crystal	system	method	remark	change in s-orbital occupation in the atomic sphere relative to the same atom in the defect-free structure
amorphous oxide of Ga and Zn in the atomic ratio 1:1	Zn atom (with a share of the trapped electrons; neighbours O at 1.97, 2.03 and 2.09 Å; nearest metal Ga at 2.43 Å; 1.87 Å from the defect) at an O vacancy with one H 2.8 Å away (charge -1; as H on metal; the missing O was bonded to 2 Ga and 1 Zn; the metals nearest to the vacant site are Ga at 1.5 Å, Zn at 1.9 Å, Ga at 2.1 Å, Zn at 3.3 Å and Ga at 3.4 Å)	r2SCAN	a learned potential made the glass; metals trap two of the electrons	0.09
amorphous oxide of Ga and Zn in the atomic ratio 2:1	Ga atom (with a share of the trapped electrons; neighbours O at 1.87, 1.89 and 1.94 Å; nearest metal Ga at 2.43 Å; 1.31 Å from the defect) at an O vacancy (charge 0; the missing O was bonded to 3 Ga; nearest metals Ga at 1.3 Å, Ga at 1.8 Å, Ga at 2.9 Å, Zn at 3.4 Å and Ga at 3.5 Å)	r2SCAN	a learned potential made the glass; includes a lasting rearrangement of the glass	0.07
amorphous oxide of In and Zn in the atomic ratio 1:1	Zn atom (with a share of the trapped electrons; neighbours O at 1.87, 1.94 and 2.05 Å; nearest metal In at 2.71 Å; 2.23 Å from the defect) at an O vacancy (charge 0; the missing O was bonded to 1 In and 3 Zn; nearest metals In at 1.5 Å, Zn at 1.9 Å, Zn at 2.2 Å, Zn at 2.9 Å and Zn at 3.3 Å)	r2SCAN	a learned potential made the glass	0.05
amorphous indium gallium zinc oxide with an atomic ratio of In:Ga:Zn = 4:1:1	In atom (with a share of the trapped electrons; neighbours O at 2.10, 2.18, 2.21 and 2.39 Å; nearest metal In at 2.92 Å; 1.88 Å from the defect) at an O vacancy (charge 0; the missing O was bonded to 4 In; nearest metals In at 1.9 Å, In at 2.2 Å, In at 2.3 Å, In at 2.7 Å and In at 3.9 Å)	r2SCAN	a learned potential made the glass	0.10
amorphous oxide of In and Ga in the atomic ratio 1:1	In atom (with a share of the trapped electrons; neighbours O at 2.13 and 2.21 Å; nearest metal Ga at 3.15 Å; 2.82 Å from the defect) at interstitial H (charge -1; as a hydroxyl; nearest metals Ga at 2.4 Å, In at 2.7 Å, In at 2.8 Å, Ga at 3.0 Å and Ga at 3.1 Å)	r2SCAN	a learned potential made the glass; it may ionize in a larger cell; metals trap two of the electrons, and in HSE06 such forms are almost never as stable as charge +1	0.35
amorphous oxide of In and Zn in the atomic ratio 1:2	In atom (with a share of the trapped electrons; neighbours O at 2.13, 2.25 and 2.27 Å; nearest metal Zn at 3.07 Å; 2.42 Å from the defect) at interstitial H (charge -1; as a hydroxyl; nearest metals In at 2.4 Å, Zn at 2.5 Å, Zn at 2.5 Å, In at 2.6 Å and Zn at 3.4 Å)	r2SCAN	a learned potential made the glass; it may ionize in a larger cell; metals trap two of the electrons, and in HSE06 such forms are almost never as stable as charge +1	0.29
amorphous indium gallium zinc oxide with an atomic ratio of In:Ga:Zn = 1:3:2	Ga atom (with a share of the trapped electrons; neighbours O at 1.88, 1.95 and 1.98 Å; nearest metal Ga at 2.52 Å; 1.64 Å from the defect) at an O vacancy holding one H (charge -1; as H on metal; the missing O was bonded to 2 Ga and 1 Zn; nearest metals Ga at 1.5 Å, Ga at 1.6 Å, Zn at 2.0 Å, Ga at 3.5 Å and Zn at 3.5 Å)	r2SCAN	a learned potential made the glass; metals trap two of the electrons, and in HSE06 such forms are almost never as stable as charge +1	0.13
amorphous indium gallium zinc oxide with an atomic ratio of In:Ga:Zn = 1:4:1	In atom (with a share of the trapped electrons; neighbours O at 2.13, 2.19 and 2.21 Å; nearest metal Ga at 2.80 Å; 4.32 Å from the defect) at interstitial H (charge -1; as a hydroxyl; nearest metals Ga at 2.3 Å, Zn at 2.6 Å, Ga at 2.6 Å, In at 2.8 Å and Zn at 2.9 Å)	r2SCAN	a learned potential made the glass; metals trap two of the electrons, and in HSE06 such forms are almost never as stable as charge +1; includes a lasting rearrangement of the glass	0.22
amorphous indium gallium zinc oxide with an atomic ratio of In:Ga:Zn = 1:1:2	Zn atom (with a share of the trapped electrons; neighbours O at 1.95, 2.02 and 2.10 Å; nearest metal In at 2.69 Å; 1.61 Å from the defect) at an O vacancy (charge 0; the missing O was bonded to 2 In and 2 Zn; nearest metals Zn at 1.6 Å, In at 1.9 Å, In at 2.4 Å, Zn at 2.6 Å and Ga at 3.3 Å)	r2SCAN	a learned potential made the glass	0.05
amorphous oxide of In and Ga in the atomic ratio 1:5	In atom (with a share of the trapped electrons; neighbours O at 2.10, 2.16 and 2.24 Å; nearest metal Ga at 2.64 Å; 1.35 Å from the defect) at an O vacancy (charge 0; the missing O was bonded to 1 In and 2 Ga; nearest metals In at 1.4 Å, Ga at 1.5 Å, Ga at 2.5 Å, In at 3.4 Å and Ga at 3.6 Å)	r2SCAN	a learned potential made the glass	0.15
amorphous indium gallium zinc oxide with an atomic ratio of In:Ga:Zn = 3:1:2	Zn atom (with a share of the trapped electrons; neighbours O at 2.05, 2.11, 2.11 and 2.33 Å; nearest metal Ga at 2.41 Å; 5.27 Å from the defect) at interstitial H (charge -1; as a hydroxyl; nearest metals Ga at 2.3 Å, In at 2.6 Å, In at 2.8 Å, In at 2.8 Å and Ga at 3.0 Å)	r2SCAN	a learned potential made the glass; it may ionize in a larger cell; metals trap two of the electrons, and in HSE06 such forms are almost never as stable as charge +1	0.09
amorphous oxide of In and Ga in the atomic ratio 2:1	In atom (with a share of the trapped electrons; neighbours O at 2.12, 2.19, 2.25 and 2.57 Å; nearest metal In at 2.81 Å; 5.16 Å from the defect) at interstitial H (charge -1; as a hydroxyl; nearest metals Ga at 2.4 Å, In at 2.6 Å, Ga at 2.8 Å, In at 3.0 Å and In at 3.1 Å)	r2SCAN	a learned potential made the glass; metals trap two of the electrons, and in HSE06 such forms are almost never as stable as charge +1	0.19